Calculated properties

* Y-Ru-Ga compound Y3Ru2Ga4 (C2/m): r²SCAN states at the Fermi level per eV per atom of its element (Y 4d) 0.56, states at the Fermi level per eV per atom of its element (Ru 4d) 0.59, states at the Fermi level per eV per atom of its element (Ga 4s) 0.035, states at the Fermi level per eV per atom of its element (Ga 4p) 0.36
* La-Au-Sn compound La2AuSn3 (Fmmm): r²SCAN states at the Fermi level per eV per atom of its element (La 5d) 0.67, states at the Fermi level per eV per atom of its element (La 4f) 0.075, states at the Fermi level per eV per atom of its element (Au 5d) 0.072, states at the Fermi level per eV per atom of its element (Sn 5s) 0.049, states at the Fermi level per eV per atom of its element (Sn 5p) 0.15
* Ba-Zn-Al-Sn compound Ba2Zn3AlSn4 (P-4m2): r²SCAN states at the Fermi level per eV per atom of its element (Ba 5d) 0.16, states at the Fermi level per eV per atom of its element (Zn 3d) 0.006, states at the Fermi level per eV per atom of its element (Al 3p) 0.12, states at the Fermi level per eV per atom of its element (Sn 5s) 0.040, states at the Fermi level per eV per atom of its element (Sn 5p) 0.24
* Pd-Cu-Ag-Au compound Pd4CuAgAu2 (P4/mmm): r²SCAN states at the Fermi level per eV per atom of its element (Pd 4d) 0.59, states at the Fermi level per eV per atom of its element (Cu 3d) 0.16, states at the Fermi level per eV per atom of its element (Ag 4d) 0.074, states at the Fermi level per eV per atom of its element (Au 5d) 0.17